DFT results

Ca3Y [P4/nmm], (110) surface, 8.0 Å film by r2SCAN => surface energy 0.59 J/m2
tetragonal Fr₅HF₄ (001) [I4/m, tetragonal], 6.1 Å thick by HSE06 => surface energy 0.08 J/m2
La2Si2O7 [C2/m], (110) surface, 11.4 Å film by r2SCAN+D4 => surface energy 0.95 J/m2
orthorhombic CsCNSe (010) [Pnma, orthorhombic], 9.5 Å thick by PBEsol => surface energy 0.09 J/m2
monoclinic PbO₂ (lead oxide) [C2/m, monoclinic], (001) slab, 8.4 Å thick by r2SCAN+rVV10 => surface energy 1.05 J/m2
delafossite AgAlO₂ (101̄0) [R3̄m, rhombohedral], 5.8 Å thick by r2SCAN => surface energy 2.56 J/m2
rhombohedral Mg₂Zn₃S₃Te₂ (112̄0) [R3m, rhombohedral], 6.1 Å thick by MS1 (remark: doubtful: it includes the strain energy of another functional's geometry) => surface energy 0.39 J/m2
tetragonal Sc₅Ru₄Au intermetallic [P4/mmm, tetragonal], (110) slab, 6.8 Å thick by r2SCAN+SOC (remark: doubtful: it includes the strain energy of another functional's geometry) => surface energy 1.98 J/m2